Crystal, Case, Theory, Remark, p-orbital spin population in the atom's PAW sphere [electrons]
theta-Al2O3, "silicon replacing aluminum next to a hydrogen interstitial defect, charge +1, spin 1/2, on the Al site with 4 O at a mean 1.77 Å, about C1 symmetry, nucleus: O with 3 Al at 1.76 to 1.86 Å, 2.27 Å from the atom with the most spin", HSE06, this charge is never the stable one, 0.024